First-principles data

At the TPSS level, CuPt-ordered In0.5Al0.5P in #160 shows a volume per atom of 23.3 A^3/atom. According to GGA-PBEsol, ordered Ta0.5Nb0.5N in #7 (remark: doubtful) has a mh* (harmonic average over directions) of 0.785 m_0. According to MACE-MPA-0 (machine-learned potential), Zn2Ta2O7 in #227 has a lowest optical-branch frequency at the BZ center (negative for an imaginary mode) of -125.1 cm-1. According to PBE+D3(BJ), Mo3ReS5Se3 in #156 (+1.6% biaxial strain in the (0001) plane, other dimensions held) has an average nearest-neighbor distance of 2.440 Å, a shortest bond length from S to its first coordination sphere of 2.391 Å and a d_max from S to its first coordination shell of 2.417 Å. According to GGA-PBEsol, FeRhGe in P-62m has a lattice constant a of 6.441 Å, a unit-cell edge length c of 3.460 Å, a crystal density of 9.272 g/cm^3, an average nearest-neighbor distance of 2.463 Å, a shortest bond length from Ge to its first coordination sphere of 2.396 Å and a d_max from Ge to its first coordination shell of 2.618 Å. At the GGA-PBEsol level, MnFePt2 in #119 shows a net magnetic moment μ of 0.12 μB per atom. According to GGA-PBE, ordered TiSi0.5Ge0.5 in #47 (-0.5% biaxial strain in the (001) plane) has a calculated band-gap energy of 0.00 eV. At the rev-vdW-DF2 level, SbTaP2Cl2 in P-6m2 shows a DOS within ~0.2 eV of EF of 0.607 states/eV per atom. At the GFN1-xTB (tight binding) level, Ir7Pt in #65 (-2.4% biaxial strain in the (010) plane) shows a strain energy per atom of 17.95 meV/atom and an average in-plane stress (tensile positive) of -8.489 GPa. According to GFN1-xTB (tight binding), ordered PbS0.2Te0.8 in #139 has a volume per atom of 28.7 A^3/atom. According to PET-OMat-S+D3(BJ) (machine-learned potential), MgZn5O6 in #156 (+2% biaxial strain in the (0001) plane) has a volume per atom of 12.3 A^3/atom. In experiments on AlN (F-43m), the band gap is 5.34 eV (zinc blende, indirect). According to HSE06@PBE, cubic AlN in #216 has a calculated band-gap energy of 4.61 eV.